- ordered In0.25Al0.75P (space group P-43m), beryllium atom occupying an indium lattice site (BeIn), chemically ordered alloy: DD-RSH-CAM shortest Be–P separation, defect charge -1 2.23 Å, Be dopant offset from the lattice site at q = -1 0.01 Å